Simulation summary

crystal  functional  result
cubic TiNiSn(100) grown on cubic Si(100)  r²SCAN+rVV10  ideal work of separation (W_sep) 2.63 J/m^2; shortest interatomic distance across the interface 2.28 Å; interface dipole -0.633 eV
tetragonal TeO2(110) grown on tetragonal CuInS2(101)  r²SCAN+rVV10  ideal work of separation (W_sep) 0.629 J/m^2; shortest interatomic distance across the interface 2.11 Å; interface dipole -0.642 eV
P-3m1 MgCl2(0001) on P-3m1 MgO2H2(0001)  r²SCAN+rVV10  ideal work of separation (W_sep) 0.192 J/m^2; shortest interatomic distance across the interface 2.42 Å; interface dipole -0.00207 eV
Im-3m W(110) on Pm-3m TmTl(110)  r²SCAN+rVV10  ideal work of separation (W_sep) 3.41 J/m^2; shortest interatomic distance across the interface 2.91 Å; ΔΦ (film relative to the substrate) 1.02 eV